| crystal | space group | system | functional | remark | result |
|---|---|---|---|---|---|
| bare Ru(0001) | - | reaction Ru(tmm)(CO)3 → C7H5O3Ru* + H* (by C-H scission; Ru(tmm)(CO)3 = tricarbonyl(trimethylenemethane)ruthenium) at a full inhibitor layer of trimethylamine (bound by NMe3 → C3H8N* + ½ H2; 3.2 per nm²), less one molecule per cell,, 1.57 nm² cell | optB88-vdW//r2SCAN+rVV10 | not checked against measurements; other bonds change too; the top may be a constrained point on the way into the layer | transition-state energy (relative to the separated reactants) -0.54 eV; shift of the transition-state energy by the inhibitor (inhibited less uninhibited surface, each at its best site) 2.19 eV |
| amorphous InGaZnO4 cooled from the melt at 3 K/ps | - | O atom (bonded to 1 In, 2 Ga and 1 Zn; 3.57 Å from the defect) at an O vacancy (charge 0; the missing O was bonded to 1 In, 1 Ga and 2 Zn; nearest metals Zn at 1.4 Å, Zn at 1.7 Å, In at 2.3 Å, Ga at 2.7 Å and Ga at 3.1 Å) | LAK on r2SCAN geometries | such values missed their lab check; a learned potential made the glass; includes a lasting rearrangement of the glass | quadrupole coupling C_Q of ¹⁷O 3.38 MHz |
| isolated neutral N–Mn atom pair | - | lowest state found, classical two-body scattering using the repulsive portion of V(R), COM collision energy | scalar-relativistic MP2 | not checked against measurements; far from CCSD(T), as second order isn't enough | momentum-transfer cross section (at 100 eV) 1.85 Å²; momentum-transfer cross section (at 300 eV) 1.11 Å²; momentum-transfer cross section (at 1000 eV) 0.539 Å²; momentum-transfer cross section (at 3000 eV) 0.222 Å² |
| adsorbed Cu 4-mer on O-modified W(110) (2×1 adlayer, θ = 1/2, threefold-coordinated sites) | - | non-reacted adsorption configuration | r2SCAN+rVV10 | this method missed its lab check; a larger cell may hold a lower, longer shape | energy of the heaped or upright form less the flat-lying form 0.51 eV |
| CH2-bridged OSG (SiCOH) with CH2 at 25% of the bridging sites (modeled as Si32C16O48H32) | - | one Ne atom, bottleneck of one cell, d(center–nearest atom) = 1.85 Å in the unperturbed host, guest–host d_min = 2.07 Å for Ne···H | r2SCAN+rVV10 | the glass is a bond-switching model | length of the hop over the barrier 4.3 Å; largest net move of an atom of the glass in the hop over the barrier 0.2 Å; barrier of that single hop from its shallower side (at coarser settings) 0.15 eV; barrier of that single hop from its deeper side (at coarser settings) 0.17 eV |
| the gas-phase reaction SnMe3(OtBu) → SnMe3(OH) + Me2C=CH2 | - | - | PBE0-D3(BJ) | - | magnitude of the transition state's imaginary frequency 1831 cm-1; C-H distance in the transition state (breaking bond) 1.399 Å; O-C distance in the transition state (breaking bond) 1.886 Å; O-H distance in the transition state (forming bond) 1.228 Å |
| isolated neutral H–Ru atom pair | - | most stable electronic state found, E = 0 for the dissociated atoms | scalar-relativistic r2SCAN | not checked against measurements | interaction energy (0.05 Å apart) 8339.6 eV; interaction energy (0.07 Å apart) 5216.1 eV; interaction energy (0.1 Å apart) 3046.9 eV; interaction energy (0.125 Å apart) 2109.7 eV; interaction energy (0.15 Å apart) 1530.2 eV; interaction energy (0.2 Å apart) 895.1 eV |
| an adlayer of NH2 on Si-terminated tetragonal WSi2(112) | - | 1.24 nm² cell | rev-vdW-DF2 | not checked against measurements; the surface itself rearranges; may be far too high, as forms that rebuild the surface were set aside | mean formation energy per adsorbate (16.9 per nm², against NH3(g) and H2(g)) -0.16 eV |
| hcp Ru(0001) / 7.3 Cl atoms per nm² / CsCl-type NiAl(110) junction | - | bottom-up layer order, 13:7 surface-cell ratio, up to 1.1% applied strain, close-packed rows parallel | r2SCAN meta-GGA | this method missed its lab check; an idealized interface; the parted faces rebuild; it has moments that may be an artifact; a lower structure may exist | work of separation (at the weakest cut) 1.04 J/m² |
| Si(100)-(2×1), with one H on each dimer atom | - | BCl3 adsorbed, 1.18 nm² cell | transition-state theory on ωB97M-V//r2SCAN+rVV10 | not checked against measurements | log10 of the rate constant of molecular desorption in s⁻¹ (150 °C) 12.8 |
| amorphous In-Ga-Zn oxide (In:Ga:Zn = 3:1:1) | - | Zn atom (bonded to 4 O; 4.00 Å from the defect) at interstitial H (charge -1; as H on metal; nearest metals Zn at 1.7 Å, In at 1.9 Å, Zn at 2.3 Å, In at 2.7 Å and In at 3.3 Å) | r2SCAN meta-GGA | not checked against measurements; a learned potential made the glass; usually not the lowest form at this charge; includes a lasting rearrangement of the glass; without the cell's charged background, about 0.2 eV higher per unit of positive charge; with the core hole its sign may differ | initial-state Zn 1s binding-energy shift (relative to its element's mean in the defect-free film) -0.28 eV; initial-state Zn 1s binding-energy shift (relative to the same atom without the defect) -0.14 eV |
| Cu(111) (clean surface) | - | reaction Ru(EtCp)2 → Ru(EtCp)* + EtCp* (Ru(EtCp)2 = bis(ethylcyclopentadienyl)ruthenium) at a full inhibitor layer of CF3COOH (bound by CF3COOH → C2O2F3* + ½ H2; 6.1 per nm²), less one molecule per cell,, A = 1.48 nm² per cell | r2SCAN+rVV10 | not checked against measurements; a surface atom is drawn up, over an unknown barrier; from a constrained structure, not a true saddle; the adsorbed precursor is ionized, so this holds only at about one per cell; the inhibitors move aside, over an unknown barrier | activation barrier (from the adsorbed state) 4.68 eV |
| amorphous TiO2 surface bearing 4.1 OH groups per nm² | - | reaction [C5H7O2]* + HfCl4 → Cl* + [C5H7O2]HfCl3* at a full inhibitor layer of acetylacetone (enol) (bound by Hacac + OH* → C5H7O2* + H2O; 2.0 per nm²), A = 1.46 nm² per cell | HSE06-D3(BJ)//r2SCAN+rVV10 | not checked against measurements; a higher saddle may lie on the way; one patch of a glass that a learned potential made | transition-state energy (relative to the separated reactants) -0.89 eV; activation barrier (from the adsorbed state) 1.28 eV |
| Cu single atom on pristine 1H-phase WSe2 monolayer, free-standing | - | - | RPBE on r2SCAN+rVV10 geometries | the same calculation in r2SCAN+rVV10 missed its lab check | binding energy (at its deepest site, against the free atom, positive if bound) 0.45 eV; energy relative to the free atom (at the transition state for passing through) 2.22 eV |
| gaseous OsO | - | - | PBE0-D3(BJ) | spin-orbit coupling is treated only roughly; a ground state's spin is unsure | Os-O distance (centre to ligand) 1.702 Å; intrinsic atomic orbital charge on the central Os 0.65 e; Bader charge on the central Os 0.76 e |
| ceria (cerium(IV) oxide) | Fm-3m | substitutional N on the O site | r2SCAN with HSE06 band edges | r2SCAN misplaces the host's 4f levels; the host's gap may be too narrow; this method missed its lab check | transition level above valence band (+4/+2) 1.37 eV; transition level below conduction band (+4/+2) 2.26 eV |
| quartz (silicon(IV) oxide) | P3221 | substitutional Be on the Si site, N↑ − N↓ equivalent to 1 μB at q = -1 and 0 μB at q = -2 | DD-r2SCAN | the carrier changes its orbital on the way; such barriers missed their lab check, and real ones can be far lower | classical capture barrier from the configuration-coordinate curves (electron capture at charge -1) 1.81 eV; Marcus capture barrier (electron capture at charge -1) 1.92 eV; Marcus capture barrier (hole capture at charge -2) 1.80 eV |
| amorphous indium zinc oxide with an atomic In:Zn ratio of 1:2 | - | O atom (bonded to 2 In and 2 Zn; 3.70 Å from the defect) at an O vacancy (charge 0; the missing O was bonded to 1 In and 3 Zn; nearest metals In at 1.9 Å, Zn at 2.0 Å, Zn at 2.5 Å, Zn at 2.6 Å and Zn at 3.3 Å) | r2SCAN meta-GGA | such values missed their lab check; a learned potential made the glass; the structure isn't a minimum in HSE06; includes a lasting rearrangement of the glass | quadrupole coupling C_Q of ¹⁷O 2.88 MHz; field-gradient asymmetry η 0.30 |
| an uncharged 180° domain wall in an NbOI2-type monolayer of NbOI2 | - | at +4% strain along the metal-oxygen chain axis with the other axis held, started between two pairs of chains, two walls per 4 cells | DFT-LDA | not checked against measurements; the wall may be at a saddle, and functionals differ widely | wall energy (negative if stripes are preferred) 0.42 meV/Å; wall width (from the steepest gradient between rows) 4.3 Å; peak polar displacement between the walls as a share of the uniform layer's 1 |
| ion-pair production in the gas phase (e + NiCl2(PH3) → NiCl(PH3)⁺ + Cl⁻ + e) | - | - | CCSD(T)//ωB97X-D3(BJ) | not checked against measurements | thermochemical threshold energy at 0 K 7.74 eV |
| etch reaction in which HCl in water breaks the Zn-O bond of Zn(OH)(H2O)2-OIn(OH)2(H2O) (a cluster mimicking IGZO, ITO or another oxide of In, Ga, Zn or Sn) | - | pathway with the new ligand coordinating to the metal first, 3 additional explicit waters, preformed etchant complex at 1 mol/L | ωB97M-V/SMD//B3LYP-D4 | this method missed its lab check; includes the metal's uptake of water; the metal may hold too few waters; forms with a further bridge, which can be much lower, were left out | Gibbs energy of the reactant complex relative to the separated reactants (25 °C) -56.4 kJ/mol; Gibbs energy of the first transition state relative to the separated reactants (Zn-Cl forms, 25 °C) -51.0 kJ/mol; Gibbs energy of the intermediate relative to the separated reactants (with the bond whole and a new group other than water on the metal, 25 °C) -80.0 kJ/mol; Gibbs energy of the second transition state relative to the separated reactants (Zn-O breaks, 25 °C) -52.2 kJ/mol; Gibbs energy of the product complex relative to the separated reactants (25 °C) -71.7 kJ/mol |
| gaseous Rh(NMe2) | - | name: (dimethylamido)rhodium | ωB97M-V//ωB97X-D3(BJ) | spin-contaminated | Rh 5s share of the extra electron's orbital in the relaxed anion 75 %; Rh 4d share of the extra electron's orbital in the relaxed anion 15 %; share of the extra electron's orbital in the relaxed anion that lies outside the free atoms' occupied shells 6 %; root-mean-square radius of the extra electron's orbital in the relaxed anion 2.4 Å |
| I⁻ production by DEA to gas-phase GeF3I with GeF3 as the neutral fragment | - | - | ωB97M-V//ωB97X-D3(BJ) | not checked against measurements | thermochemical threshold energy at 0 K -0.30 eV |
| an isolated pair of neutral Ga and Pt atoms | - | lowest electronic state found, relative to the separate atoms | scalar-relativistic ωB97M-V | not checked against measurements | interaction energy (0.8 Å apart) 488.0 eV; interaction energy (0.9 Å apart) 297.6 eV |
| the gas-phase dissociation SbH2(SiMe3) → SbH2 + SiMe3 | - | - | PBE0-D3(BJ)//ωB97X-D3(BJ) | not checked against measurements | bond dissociation energy at 0 K 2.58 eV |
| second transition state in the aqueous cleavage of the Hf-O bond of Hf(OH)3-OTi(OH)3 (a cluster model of doped or mixed HfO2) by HF with H3O⁺ | - | 3 further explicit waters, etchant at 1 mol/L, its parts already together, a path on which the metal first binds the new group; at this point: 2 H transfers | ωB97M-V/SMD//B3LYP-D4 | - | Hf-O Wiberg bond order (bond to the leaving group) 0.45; intrinsic atomic orbital charge on the central Hf 1.76 e; intrinsic atomic orbital charge on the leaving O -0.79 e |
| bare Mo(110) vs. hydroxylated m-ZrO2(-111), σ(μ-OH) = 4.5 nm⁻² | - | initial uptake of MoO2Cl2 after the inhibitor bis(dimethylamino)dimethylsilane (100 Pa; a layer with a one-molecule gap in each cell wherever it stays), precursor pressure at the surface 10 Pa | transition-state theory on r2SCAN+rVV10 (no better than guessing on published processes) | this method missed its lab check on sticking probabilities; first steps on ideal surfaces, not a film's selectivity; this approach missed its lab check on selectivity; uptake on Mo(110) is rough | log10 of the uptake rate on Mo(110) over that on ZrO2 (250 °C) 0.0 |
| interstitial O near the interface of amorphous HfO2 on amorphous InGaZn4O7 | - | 2.8 Å into the amorphous InGaZn4O7 from interface 1, bonded to 1 In + 1 O + 1 Zn at charge +1, bonded to 1 Ga + 3 Zn at charge -2, Fermi level at the VBM of amorphous InGaZn4O7, against O2 molecules | HISS | one site in one model; the defect moves or rebonds away from this site; its depth differs with its charge; not checked against measurements | formation energy (charge -1) 3.54 eV |
| an adlayer of NH3 on Si/Ti-terminated C54-TiSi2(131) (axes a < b < c) | - | 1.11 nm² cell | optB88-vdW//rev-vdW-DF2 | not checked against measurements | mean adsorption energy per adsorbate (negative if bound) (0.9 per nm²) -1.47 eV; mean adsorption energy per adsorbate (negative if bound) (3.6 per nm²) -1.12 eV; mean adsorption energy per adsorbate (negative if bound) (5.4 per nm²) -0.87 eV; mean adsorption energy per adsorbate (negative if bound) (6.3 per nm²) -0.78 eV |
| hydroxylated α-Al2O3(0001) surface with 15.3 bridging OH groups per nm² | - | B atom (bonded to 3 C, and to O of the surface) of intact adsorbed BMe3, adsorbed at a surface density of 0.73 × 10¹⁴ per cm² | HSE06 ΔSCF on r2SCAN+rVV10 geometries | its lab check passed, but had no case like this | core-level B 1s binding energy (from the vacuum level of the adsorbate-free surface, calibrated to one measured line) 193.34 eV |
| CH3CH2CH3* -> CH3CH2CH2* + H* on δ-Ni2Si(100) with Ni termination, in the b < a < c setting | - | - | harmonic transition-state theory on r2SCAN+rVV10//rev-vdW-DF2 | the same calculation in rev-vdW-DF2 missed its lab check on barriers | log10 of the forward rate constant in s⁻¹ (200 °C) 4.8; log10 of the forward rate constant in s⁻¹ (300 °C) 6.2; log10 of the forward rate constant in s⁻¹ (400 °C) 7.2; log10 of the backward rate constant in s⁻¹ (300 °C, per site at unit coverages) 9.2; log10 of the reaction probability per collision from the gas (300 °C) -3.8 |
| bare Mo(110) slab | - | surface Mo atom (bonded to 10 Mo, and to C of the adsorbate; level with the adsorbate-free surface's top heavy atom; one of 4 alike) beside the adsorbed product of the step AlMe2* → AlMe* + Me* (earlier: AlMe3 monomer dissociates at its bond to Me), adsorbed at a surface density of 0.89 × 10¹⁴ per cm² | r2SCAN on r2SCAN+rVV10 geometries | the product may have lower forms | Bader charge of Mo (ground state) 0.14 e; Bader charge of Mo (with the core hole, counting its charge) -0.30 e; range of the initial-state Mo 3d5/2 shifts over the like atoms (highest less lowest) 0.08 eV |